With DFT-r2SCAN, we obtain for the (100) surface of Al2TeO6 (P42/mnm) (ending in 3 O over Al2Te, from the bulk band edges) an electron affinity of 5.7 eV.
Calculations on tin replacing gallium (Sn_Ga) in zinc-blende GaN with r²SCAN with HSE06 band edges yield an ε(1+/0) − E_v of 2.98 eV and an E_c − ε(1+/0) of 0.02 eV.
Calculations on the (20-1) surface of Sr2PtSbO6 (C2/m) (ending in half a plane of O over half a plane of Sb, half a plane of O and Sr, from the bulk band edges) with DFT-r2SCAN yield an ionization energy of 5.3 eV.
With DFT-r2SCAN, we obtain for the (011) surface of Tm3Fe4Ge4 (Immm) (ending in Tm over Fe) (remark: 4f moments left out) a site-projected magnetic moment of the outermost Fe atoms of 2.83 μB.
Calculations on the (101) surface plane of scheelite-type NaReO4 (top layer Na, then O, from the bulk band edges) with DFT-r2SCAN yield an ionization energy of 7.4 eV.
With DFT-r2SCAN, we obtain for the (0001) surface of BaFe2Al9 (P6/mmm) (ending in half a plane of Al over BaFe2Al3) an average surface stress (f_xx + f_yy)/2 (positive in tension) of 0.7 N/m.
Calculations on the nitrogen-phosphorus pair (N_O–P_Si) in zircon-type ZrSiO4 with PBE0 (remark: N_O–P_Si(+6) may not be converged; N_O(+5) can rearrange into a lower defect; N_O(+5) may not be converged; the host may rearrange around N_O(+5)) yield a binding energy E_b ((N_O–P_Si) (q = +6) from N_O (q = +5) + P_Si (q = +1), energy cost of separating the pair) of -2.23 eV.
With r²SCAN with HSE06 band edges, we obtain for nitrogen replacing oxygen (N_O) in monoclinic Ca2HfZrO6 (P21/c, #14) (site 4e at 0.14 0.2 0.44) (remark: further charges may be stable) an ε(3+/2+) − E_v of 1.38 eV, an E_c − ε(3+/2+) of 4.48 eV, an ε(2+/0) − E_v of 1.85 eV, an E_c − ε(2+/0) of 4.00 eV, an ε(0/1-) − E_v of 2.26 eV and an E_c − ε(0/1-) of 3.59 eV.
Calculations on fluorine replacing selenium (F_Se) in orthorhombic SiSeS (Cmmm, #65) with r²SCAN+rVV10 with HSE06 band edges yield a ZPL (e⁻ capture at q = +1) of 1.89 eV, an E_rel (e⁻ capture at q = +1) of 0.76 eV, an average phonon energy for electron capture in charge state +1 of 28 meV, a lower bound on the HR factor for electron capture at charge +1 of 27.2, a classical electron capture barrier for charge state +1 of 0.42 eV and an E_em (radiative e⁻ capture, initial charge +1) of 1.13 eV.
With DFT-r2SCAN, we obtain for the (010) surface plane of orthorhombic CoGa2Al (Cmcm, #63) (top layer Al, then 2 Ga) an average surface stress (f_xx + f_yy)/2 (positive in tension) of 2.7 N/m.
Calculations on the (100) surface plane of tetragonal Ir4Ge5 (P-4c2, #116) (top layer Ge, then Ge and Ge, from the bulk band edges) with DFT-HSE06 yield an ionization energy of 4.6 eV.
With DD-RSH-CAM, we obtain for O vacancy in SrSn2Cl6·5H2O (C2/c) (remark: further charges may be stable) an ε(2+/0) − E_v of 2.06 eV and an E_c − ε(2+/0) of 4.09 eV.
With DFT-r2SCAN, we obtain for a neutral O vacancy in Zn3V2O8 (Cmce) (site 8f at 0 0.25 0.23, O-rich) a formation energy without structural relaxation of 5.26 eV and a Δμ_tot of 0.0 μB.
With DFT-HSE06, we obtain for interstitial P in fibrous red P (P-1) (remark: further charges may be stable) an ε(1+/1-) − E_v of 1.14 eV and an E_c − ε(1+/1-) of 1.20 eV.
With DFT-r2SCAN, we obtain for a neutral silicon monovacancy (V_Si) in cubic Si7C (P-43m, #215) (site 4e at 0.22 0.22 0.22, Si-rich) a formation energy without structural relaxation of 3.45 eV.
With r²SCAN with HSE06 band edges, we obtain for an iridium monovacancy (V_Ir) in hexagonal Ba3Ir(CN)3 (P63/m, #176) (in the growth that favours it most) (remark: further charges may be stable) an E_form (E_F at midgap) of 2.75 eV.
With DFT-r2SCAN, we obtain for the (111) surface plane of cubic Lu3SnC (Pm-3m, #221) (top layer C, then Lu3Sn and, on the other side, top layer Lu3Sn, then C) an avg. surface energy γ_s of 1.75 J m-2 and a directionally averaged mean tensile surface stress f of 0.7 N/m.
With DFT-HSE06, we obtain for nitrogen replacing oxygen (N_O) in orthorhombic BaSbO2Cl (Cmcm, #63) (remark: further charges may be stable) an ε(0/1-) − E_v of 1.23 eV and an E_c − ε(0/1-) of 2.75 eV.
With DFT-r2SCAN, we obtain for the (110) surface plane of monoclinic MgIn2F4 (C2/c, #15) (top layer In, then F) an outward relaxation of surface In atoms relative to the slab center of -0.39 Å.
With r²SCAN with HSE06 band edges, we obtain for interstitial Cr in monoclinic HfO2 (P21/c) (in the growth that favours it most) an E_form (E_F at midgap) of 1.60 eV.
With DFT-HSE06, we obtain for magnesium replacing yttrium (Mg_Y) in y-Y2Si2O7 (remark: further charges may be stable) an ε(0/1-) − E_v of 1.04 eV and an E_c − ε(0/1-) of 6.03 eV.
Calculations on the (010) surface of Sr3Ni4Ge4 (Immm) (ending in Sr3Ni4Ge4 over Sr3Ni4Ge4) with DFT-r2SCAN yield a work function φ of 3.6 eV.
Calculations on the (31-2) surface plane of monoclinic NiMn4O8 (C2/m, #12) (top layer O, then O and Mn, from the bulk band edges) with r²SCAN+U yield an ionization energy of 6.3 eV.
Calculations on Y vacancy in BaY2O4 (Pnma) (site 4c at 0.07 0.25 0.39) with r²SCAN with HSE06 band edges (remark: further charges may be stable) yield a number of unpaired electrons per defect of charge +1 of 0.00, a number of unpaired electrons per defect of charge -2 of 1 and a number of unpaired electrons per defect of charge -3 of 0.00.